Calculated properties

| Formula | Case | Theory | Remark | Result |
|---|---|---|---|---|
| amorphous Ga-Zn-O with Ga:Zn = 2:1 | Ga atom (bonded to 4 O at 1.83 to 1.89 Å) (the 2nd highest in coupling of 3 such), melt-quench model no. 7, without defects | r2SCAN meta-GGA | such values missed their lab check; a learned potential made the glass | C_Q(⁷¹Ga) 12.3 MHz; asymmetry parameter η of the electric field gradient tensor 0.86 |
| amorphous 1:4:1 indium-gallium-zinc oxide | Ga atom (bonded to 5 O; 3.65 Å from the defect) at an O vacancy with one H 2.0 Å away (charge -1; as H on metal; the missing O was bonded to 1 In and 2 Ga; the metals nearest to the vacant site are Ga at 1.5 Å, In at 1.6 Å, Ga at 2.3 Å, Ga at 3.3 Å and Zn at 3.6 Å) | LAK on r2SCAN geometries | such values missed their lab check; a learned potential made the glass; metals trap two of the electrons, and in HSE06 such forms are almost never as stable as charge +1 | C_Q(⁷¹Ga) 23.6 MHz |
| amorphous 2:3:1 indium-gallium-zinc oxide | Ga atom (bonded to 4 O; to 5 O without the defect; 3.00 Å from the defect) at interstitial H (charge -1; as H on metal; nearest metals Ga at 1.7 Å, In at 1.9 Å, Ga at 2.8 Å, Ga at 3.0 Å and Ga at 3.0 Å) | HSE06 on r2SCAN geometries | such values missed their lab check; a learned potential made the glass; usually not the lowest form at this charge | C_Q(⁷¹Ga) 32.3 MHz |
| amorphous Ga2O3 | Ga atom (bonded to 5 O at 1.89 to 2.16 Å) (the higher in coupling of 2 such), defect-free, quenched sample 6 | r2SCAN meta-GGA | such values missed their lab check; a learned potential made the glass | C_Q(⁷¹Ga) 20.0 MHz; asymmetry parameter η of the electric field gradient tensor 0.37 |
| amorphous In-Ga-O with In:Ga = 1:5 | Ga atom (with a share of the trapped electrons; neighbours O at 1.89, 1.89 and 1.91 Å; nearest metal In at 2.58 Å; 3.81 Å from the defect) at an O vacancy holding one H (charge -1; as H on metal; the missing O was bonded to 3 Ga; nearest metals Ga at 1.7 Å, Ga at 1.8 Å, Ga at 2.2 Å, In at 3.2 Å and Ga at 3.4 Å) | LAK on r2SCAN geometries | such values missed their lab check; a learned potential made the glass; metals trap two of the electrons, and in HSE06 such forms are almost never as stable as charge +1 | C_Q(⁷¹Ga) -21.4 MHz; asymmetry parameter η of the electric field gradient tensor 0.22 |
| amorphous Ga-Zn-O with Ga:Zn = 1:2 | Ga atom (with a share of the trapped electrons; neighbours O at 1.89, 2.01 and 2.04 Å; nearest metal Zn at 2.61 Å; 1.65 Å from the defect) at an O vacancy holding one H (charge -1; as H on metal; the missing O was bonded to 1 Ga and 3 Zn; nearest metals Ga at 1.7 Å, Zn at 1.9 Å, Zn at 2.1 Å, Zn at 2.3 Å and Ga at 3.5 Å) | HSE06 on r2SCAN geometries | such values missed their lab check; a learned potential made the glass; metals trap two of the electrons, and in HSE06 such forms are almost never as stable as charge +1 | C_Q(⁷¹Ga) -28.2 MHz; asymmetry parameter η of the electric field gradient tensor 0.69 |
| amorphous Ga-Zn oxide (Ga:Zn = 1:1) | Ga atom (bonded to 5 O at 1.89 to 2.07 Å), defect-free, quenched sample 8 | HSE06 on r2SCAN geometries | such values missed their lab check; a learned potential made the glass | C_Q(⁷¹Ga) 7.6 MHz |
| amorphous In-Ga-O with In:Ga = 2:1 | Ga atom (bonded to 5 O; 3.93 Å from the defect) at an O vacancy (charge 0; the missing O was bonded to 4 In; nearest metals In at 1.8 Å, In at 2.1 Å, In at 2.3 Å, In at 2.7 Å and Ga at 3.7 Å) | r2SCAN meta-GGA | such values missed their lab check; a learned potential made the glass; the sign means little, as η is near 1 | C_Q(⁷¹Ga) 12.2 MHz; asymmetry parameter η of the electric field gradient tensor 0.96 |
| amorphous Ga-Zn-O with Ga:Zn = 5:1 | Ga atom (with a share of the trapped electrons; neighbours O at 1.84, 1.93 and 2.10 Å; nearest metal Ga at 2.49 Å; 1.67 Å from the defect) at an O vacancy (charge 0; the missing O was bonded to 3 Ga; nearest metals Ga at 1.2 Å, Ga at 1.7 Å, Ga at 2.6 Å, Ga at 3.1 Å and Ga at 3.1 Å) | HSE06 on r2SCAN geometries | such values missed their lab check; a learned potential made the glass; includes a lasting rearrangement of the glass; the sign means little, as η is near 1 | C_Q(⁷¹Ga) 28.9 MHz; asymmetry parameter η of the electric field gradient tensor 0.89 |
| amorphous 1:2:1 indium-gallium-zinc oxide | Ga atom (bonded to 4 O; 2.83 Å from the defect) at an O vacancy (charge 0; the missing O was bonded to 2 Ga and 1 Zn; nearest metals Zn at 1.6 Å, Ga at 1.7 Å, Ga at 2.3 Å, Ga at 2.8 Å and Zn at 3.7 Å) | HSE06 on r2SCAN geometries | such values missed their lab check; a learned potential made the glass; the sign means little, as η is near 1 | C_Q(⁷¹Ga) 21.8 MHz |
| amorphous In-Ga-O with In:Ga = 1:2 | Ga atom (with a share of the trapped electrons; neighbours O at 1.88, 1.92 and 1.93 Å; nearest metal Ga at 2.53 Å; 2.83 Å from the defect) at interstitial H (charge -1; as a hydroxyl; nearest metals Ga at 2.5 Å, Ga at 2.6 Å, In at 2.6 Å, Ga at 2.8 Å and In at 2.8 Å) | LAK on r2SCAN geometries | such values missed their lab check; a learned potential made the glass; metals trap two of the electrons, and in HSE06 such forms are almost never as stable as charge +1; includes a lasting rearrangement of the glass | C_Q(⁷¹Ga) -16.3 MHz; asymmetry parameter η of the electric field gradient tensor 0.64 |
| amorphous 1:3:6 indium-gallium-zinc oxide | Ga atom (bonded to 4 O; 3.75 Å from the defect) at interstitial H (charge -1; as a hydroxyl; nearest metals Zn at 2.4 Å, Ga at 2.4 Å, Ga at 2.6 Å, Ga at 2.8 Å and Zn at 3.1 Å) | HSE06 on r2SCAN geometries | such values missed their lab check; a learned potential made the glass; metals trap two of the electrons, and in HSE06 such forms are almost never as stable as charge +1 | C_Q(⁷¹Ga) -14.8 MHz |